First-principles data

* initially bare α-quartz SiO2(0001), closed by siloxane bridges, after replacing 7.0 O per nm² by S, 1.44 nm² cell: r2SCAN+rVV10 (remark: from a provisional projection) S-Si ICOHP (avg.), added S attached to 2 Si -6.97 eV, mean ICOBI per S–Si bond, added S with 2 Si neighbours 0.90
* the reaction Ru(cymene)(chd)* → Ru(chd)* + cymene* on Ru(0001) precovered with 5.0 O per nm², 1.59 nm² cell, chd: 1,3-cyclohexadiene, cymene: p-cymene: harmonic transition-state theory on optB88-vdW//rev-vdW-DF2 (remark: the same calculation in rev-vdW-DF2 missed its lab check on clean surfaces' barriers; DFT didn't follow the whole path; may be too fast, as any rise to the separated fragments isn't counted) log10(k$_{f}$/s⁻¹) at 200 °C 0.2, log10(k$_{f}$/s⁻¹) at 300 °C 2.2, log10(k$_{f}$/s⁻¹) at 400 °C 3.6
* aluminum nitride (AlN), Ge$_{Al}$-N$_{i}$ pair, charge +1, spin 1/2, about Cs symmetry, nucleus: Al with 4 N at 1.86 to 1.88 Å, 1.88 Å from the atom with the most spin: HSE aluminum-27 nuclear quadrupole coupling eQV_zz/h 9.22 MHz, EFG asymmetry (V$_{xx}$ − V$_{yy}$)/V$_{zz}$ 0.22, spin density integrated over the atom's Voronoi cell 0.006 electrons, net s-electron spin within the atom's projector augmented-wave sphere -0.002 electrons, PAW-sphere p spin population of the atom -0.003 electrons, atomic d spin population ρ$_{d}$ (PAW sphere) 0.004 electrons
* Ga$_{2}$O$_{3}$ in the amorphous state, Ga atom (neighbours O at 1.86, 1.95, 1.97 and 2.09 Å; H at 1.65 Å; nearest metal Ga at 2.95 Å; 1.65 Å from the defect) at an O vacancy holding one H (charge +1; as H on metal; the missing O was bonded to 3 Ga; nearest metals Ga at 1.9 Å, Ga at 2.1 Å, Ga at 2.1 Å, Ga at 3.0 Å and Ga at 3.2 Å): r2SCAN ΔSCF (remark: not checked against measurements; a learned potential made the glass; without the cell's charged background, about 0.2 eV higher per unit of positive charge) Ga 2p XPS binding energy shift vs. the mean over Ga atoms in the defect-free film -0.12 eV
* the aqueous oxidation of the Si-H bond of Si(SiH3)F2-H (a cluster model of silicon) by peracetic acid with HF, 3 further explicit waters, etchant at 1 mol/L, its parts already together, multistep oxidation: r2SCAN-D4/SMD//B3LYP-D4 (remark: this method missed its lab check; in ωB97M-V/SMD it lies below a neighboring minimum, so is no barrier from that side) ΔG(separated reactants → TS1) for Si-O formation with 3 H transfers at 25 °C 24.0 kJ mol⁻¹
* Cd-doped GaAlAs$_{2}$ (P-4m2, 1.4×10²¹ cm⁻³, 12.5% of Al sites substituted), ordered alloy, periodic array of neutral dopants, at the undoped r2SCAN lattice, no spin-orbit coupling: HSE06 on r2SCAN geometries (remark: not checked against measurements) spectral weight of the band crossing E$_{F}$ after unfolding 69 %, projection of the band onto Cd atoms at the Fermi surface 6.3 %, host band weight on the substitution site before doping (at the Fermi surface) 1.1 %
* gas-phase reaction Ru(Me-amd)3 + H2O → Ru(OH)(Me-amd)2 + HMe-amd, Me-amd: N,N'-dimethylacetamidinato: transition-state theory on r2SCAN-D4//PBE0-D3(BJ) (remark: not checked against measurements; the saddle lies below the separated products; the barrier from the reactants' complex may be much higher) common logarithm of the pseudo-unimolecular rate constant in s⁻¹ at 200 °C with the co-reactant at 100 Pa -0.1, common logarithm of the pseudo-unimolecular rate constant in s⁻¹ at 300 °C with the co-reactant at 100 Pa 1.2, common logarithm of the pseudo-unimolecular rate constant in s⁻¹ at 400 °C with the co-reactant at 100 Pa 1.5
* amorphous indium gallium zinc oxide with an atomic ratio of In:Ga:Zn = 1:1:2, Ga atom (neighbours O at 1.81, 1.82 and 1.86 Å; nearest metal Ga at 2.85 Å; 1.35 Å from the defect) at an O vacancy with one H 3.4 Å away (charge 0; as H on metal; the missing O was bonded to 2 Ga and 1 Zn; the metals nearest to the vacant site are Ga at 1.3 Å, Ga at 2.0 Å, Zn at 2.6 Å, Zn at 3.1 Å and Zn at 3.4 Å): HSE06 on r2SCAN geometries (remark: not checked against measurements; a learned potential made the glass; this method's Ga and In couplings were 30 to 70% too small in two measured radicals; the isotropic part lacks core polarization; this form is never the stable one in HSE06) Ga-69 isotropic HFCC 377 MHz, smallest-magnitude principal value of the ⁶⁹Ga hyperfine tensor 330 MHz, gallium-69 principal hyperfine parameter A of intermediate magnitude 334 MHz, principal value of A(⁶⁹Ga) with the largest magnitude 467 MHz
* gaseous BH3(NHMe2), name: (dimethylamine)trihydridoboron: G0W0@ωB97X-D3(BJ)//ωB97X-D3(BJ) ionization energy of occupied level 1, counted from the highest, degenerate levels grouped 10.6 eV, ionization energy of occupied level 2, counted from the highest, degenerate levels grouped 12.1 eV, ionization energy of occupied level 3, counted from the highest, degenerate levels grouped 14.3 eV, ionization energy of occupied level 4, counted from the highest, degenerate levels grouped 15.1 eV, ionization energy of occupied level 5, counted from the highest, degenerate levels grouped 15.2 eV, ionization energy of occupied level 6, counted from the highest, degenerate levels grouped 16.5 eV
* ordered Hf$_{0.5}$Zr$_{0.5}$O$_{2}$ (No. 7), La$_{Zr}$-Ta$_{Hf}$ pair, polar orthorhombic phase, Hf and Zr in alternate (001) planes, charge +1, spin 1/2, about C1 symmetry, nucleus: O with 2 Zr at 2.03 to 2.18 Å and 1 Hf at 2.13 Å, 4.56 Å from the atom with the most spin: DD-PBE0 on HSE06 geometries (remark: a lower, rearranged state exists) ¹⁷O A$_{iso}$ -2.38 MHz, A$_{dip}$(¹⁷O) (A∥ = A$_{iso}$ + 2A_dip) -3.30 MHz, eQV_zz/h at the ¹⁷O nucleus 1.33 MHz, spin density integrated over the atom's Voronoi cell 0.018 electrons
* polar orthorhombic (Pca21) ZrO$_{2}$ with Y on 3.12% of the cation sites and Cl on 1.56% of the anion sites, stress-free, one quasi-random Zr31YO63Cl cell: r²SCAN (remark: not checked against measurements) mean high-frequency relative permittivity 5.03
* GaAlSb2 (P-4m2), interstitial Pd, an ordered alloy, with the pure elements as reservoirs: HSE (remark: a lower state may be missing; a hybrid suits this metal reservoir poorly; not checked against measurements) formation energy for E$_{F}$ in the middle of the band gap -0.04 eV, lowest-formation-energy charge state at midgap 0.00 e, formation energy E$_{f}$ of the defect with charge 0 for a Fermi level at the top of the valence band -0.04 eV
* bixbyite indium oxide (No. 206), Re$_{In}$ center, on the In site with 6 O neighbours at a mean 2.19 Å, net spin 0 μB at charge +4 and 1 μB at charge +3: HISS (remark: such values missed their lab check) free-to-bound emission linewidth at 0 K (electron capture in charge state +4) 0.50 eV
* the second intermediate in the aqueous cleavage of the Si-C bond of SiF3-C6H5 (a cluster model of a low-k film, as made or after a plasma) by F⁻, 3 further explicit waters, etchant at 1 mol/L, associative path; at this point: adduct: ωB97M-V/SMD//B3LYP-D4 Wiberg bond order (WBO) of the silicon–carbon bond to the leaving group 0.67, IAO net charge q(Si) of the central atom 1.89 e, intrinsic atomic orbital (IAO) charge of the departing carbon -0.41 e, Wiberg bond index of the newly formed Si–O bond 0.33
* a-InGaZnO$_{4}$ (6.9 OH/nm²), band of the skeletal bend at SiH2 bonded to N and O (mixed with the skeletal bend at N bonded to two C and Si; N-Si stretch of SiH2 bonded to N and O; one mode per cell) at the reacting site before the step O-H* + O-SiH2(NEt2)* → (O)2SiH2* + HNEt2 (earlier: SiH2(NEt2)2 binds at O-H and loses NEt2 as HNEt2), 1.2 nm² cell: GGA-PBEsol (remark: not checked against measurements; one small patch, and a learned potential made the glass) infrared band strength per cell for out-of-plane polarisation 0.1 km/mol
* amorphous oxide of In and Zn in the atomic ratio 5:1, O atom (bonded to 4 In; 3.31 Å from the defect) at an O vacancy holding one H (charge +1; as H on metal; the missing O was bonded to 3 In; nearest metals In at 1.9 Å, In at 2.0 Å, In at 2.1 Å, In at 3.6 Å and In at 3.7 Å): r²SCAN (remark: not checked against measurements; a learned potential made the glass; without the cell's charged background, about 0.2 eV higher per unit of positive charge; with the core hole its sign may differ) initial-state contribution to the O 1s binding energy shift from the average over O atoms in the defect-free film 0.20 eV, defect-induced initial-state shift in the O 1s binding energy of the same atom 0.23 eV